scalar-relativistic CCSD(T) run on isolated neutral Si–Pt diatomic system, most stable electronic state found, E = 0 for the dissociated atoms (remark: not checked against measurements) finished: interaction potential at an internuclear distance of 0.5 Å = 1564.3 eV, interaction potential at an internuclear distance of 0.6 Å = 865.9 eV, interaction potential at an internuclear distance of 0.7 Å = 512.6 eV, interaction potential at an internuclear distance of 0.8 Å = 315.2 eV
scalar-relativistic r2SCAN run on isolated neutral V–In diatomic system, most stable electronic state found, E = 0 for the dissociated atoms (remark: not checked against measurements) finished: interaction potential at an internuclear distance of 0.25 Å = 11466.3 eV, interaction potential at an internuclear distance of 0.3 Å = 7400.4 eV, interaction potential at an internuclear distance of 0.35 Å = 4981.9 eV, interaction potential at an internuclear distance of 0.4 Å = 3484.3 eV, interaction potential at an internuclear distance of 0.45 Å = 2516.5 eV, interaction potential at an internuclear distance of 0.5 Å = 1868.6 eV
scalar-relativistic ωB97M-V run on isolated neutral Ti–Lu diatomic system, most stable electronic state found, E = 0 for the dissociated atoms (remark: not checked against measurements) finished: interaction potential at an internuclear distance of 0.3 Å = 8798.0 eV, interaction potential at an internuclear distance of 0.35 Å = 5853.9 eV, interaction potential at an internuclear distance of 0.4 Å = 3991.3 eV, interaction potential at an internuclear distance of 0.45 Å = 2768.7 eV, interaction potential at an internuclear distance of 0.5 Å = 1969.0 eV, interaction potential at an internuclear distance of 0.6 Å = 1068.0 eV
scalar-relativistic CCSD(T) run on an isolated pair of neutral Fe and Tl atoms, lowest electronic state found, relative to the separate atoms (remark: not checked against measurements; lacks spin-orbit coupling, which matters here; less sure, as one determinant describes the pair poorly) finished: interaction potential at an internuclear distance of 1.4 Å = 35.52 eV, interaction potential at an internuclear distance of 1.5 Å = 23.25 eV, interaction potential at an internuclear distance of 1.6 Å = 15.22 eV, interaction potential at an internuclear distance of 1.8 Å = 6.059 eV
scalar-relativistic LDA run on an isolated pair of neutral Re and Hg atoms, lowest electronic state found, relative to the separate atoms (remark: not checked against measurements) finished: interaction potential at an internuclear distance of 0.45 Å = 7861.7 eV, interaction potential at an internuclear distance of 0.5 Å = 5476.8 eV, interaction potential at an internuclear distance of 0.6 Å = 2808.5 eV, interaction potential at an internuclear distance of 0.7 Å = 1556.2 eV, interaction potential at an internuclear distance of 0.8 Å = 900.2 eV, interaction potential at an internuclear distance of 0.9 Å = 537.7 eV
scalar-relativistic CCSD(T) run on isolated neutral Li–Zr diatomic system, most stable electronic state found, E = 0 for the dissociated atoms (remark: not checked against measurements) finished: interaction potential at an internuclear distance of 0.8 Å = 70.54 eV, interaction potential at an internuclear distance of 0.9 Å = 46.28 eV, interaction potential at an internuclear distance of 1 Å = 30.34 eV, interaction potential at an internuclear distance of 1.1 Å = 19.84 eV, interaction potential at an internuclear distance of 1.2 Å = 13.02 eV, interaction potential at an internuclear distance of 1.3 Å = 8.640 eV
scalar-relativistic PBE0 run on isolated neutral Cu–Ir diatomic system, most stable electronic state found, E = 0 for the dissociated atoms (remark: not checked against measurements) finished: interaction potential at an internuclear distance of 0.8 Å = 434.3 eV, interaction potential at an internuclear distance of 0.9 Å = 257.1 eV
scalar-relativistic ωB97M-V run on isolated neutral K–As diatomic system, most stable electronic state found, E = 0 for the dissociated atoms (remark: not checked against measurements) finished: interaction potential at an internuclear distance of 0.5 Å = 1187.5 eV, interaction potential at an internuclear distance of 0.6 Å = 652.3 eV, interaction potential at an internuclear distance of 0.7 Å = 393.5 eV, interaction potential at an internuclear distance of 0.8 Å = 254.8 eV, interaction potential at an internuclear distance of 0.9 Å = 169.3 eV, interaction potential at an internuclear distance of 1 Å = 112.8 eV
scalar-relativistic Hartree-Fock run on isolated neutral V–Se diatomic system, most stable electronic state found, E = 0 for the dissociated atoms (remark: not checked against measurements) finished: interaction potential at an internuclear distance of 2 Å = -0.162 eV
scalar-relativistic LDA run on isolated neutral Sr–Xe diatomic system, most stable electronic state found, E = 0 for the dissociated atoms (remark: not checked against measurements) finished: interaction potential at an internuclear distance of 2.4 Å = 2.686 eV, interaction potential at an internuclear distance of 2.6 Å = 1.398 eV, interaction potential at an internuclear distance of 2.8 Å = 0.736 eV, interaction potential at an internuclear distance of 3 Å = 0.390 eV, interaction potential at an internuclear distance of 3.25 Å = 0.167 eV, interaction potential at an internuclear distance of 3.5 Å = 0.052 eV
scalar-relativistic PBE0 run on isolated neutral S–Bi diatomic system, most stable electronic state found, E = 0 for the dissociated atoms (remark: not checked against measurements) finished: interaction potential at an internuclear distance of 0.7 Å = 660.9 eV, interaction potential at an internuclear distance of 0.8 Å = 403.5 eV, interaction potential at an internuclear distance of 0.9 Å = 253.6 eV
scalar-relativistic MP2 run on isolated neutral Ti–Mn diatomic system, most stable electronic state found, E = 0 for the dissociated atoms (remark: not checked against measurements; less sure, as one determinant describes the pair poorly) finished: interaction potential at an internuclear distance of 1.5 Å = 2.877 eV
scalar-relativistic r2SCAN run on isolated neutral F–Ge diatomic system, most stable electronic state found, E = 0 for the dissociated atoms (remark: not checked against measurements) finished: interaction potential at an internuclear distance of 0.15 Å = 9671.5 eV, interaction potential at an internuclear distance of 0.2 Å = 5529.3 eV, interaction potential at an internuclear distance of 0.25 Å = 3524.8 eV, interaction potential at an internuclear distance of 0.3 Å = 2348.2 eV, interaction potential at an internuclear distance of 0.35 Å = 1583.9 eV, interaction potential at an internuclear distance of 0.4 Å = 1098.4 eV
scalar-relativistic ωB97M-V run on isolated neutral Se–Ru diatomic system, most stable electronic state found, E = 0 for the dissociated atoms (remark: not checked against measurements) finished: interaction potential at an internuclear distance of 0.3 Å = 9309.4 eV, interaction potential at an internuclear distance of 0.35 Å = 6205.1 eV, interaction potential at an internuclear distance of 0.4 Å = 4338.9 eV, interaction potential at an internuclear distance of 0.45 Å = 3144.8 eV, interaction potential at an internuclear distance of 0.5 Å = 2243.8 eV, interaction potential at an internuclear distance of 0.6 Å = 1198.5 eV
scalar-relativistic LDA run on isolated neutral N–Te diatomic system, most stable electronic state found, E = 0 for the dissociated atoms (remark: not checked against measurements) finished: interaction potential at an internuclear distance of 0.15 Å = 11819.4 eV, interaction potential at an internuclear distance of 0.2 Å = 6835.3 eV, interaction potential at an internuclear distance of 0.25 Å = 4227.5 eV, interaction potential at an internuclear distance of 0.3 Å = 2776.5 eV, interaction potential at an internuclear distance of 0.35 Å = 1928.0 eV, interaction potential at an internuclear distance of 0.4 Å = 1394.5 eV
scalar-relativistic r2SCAN run on isolated neutral O–Cl diatomic system, most stable electronic state found, E = 0 for the dissociated atoms (remark: not checked against measurements) finished: interaction potential at an internuclear distance of 1.4 Å = -2.437 eV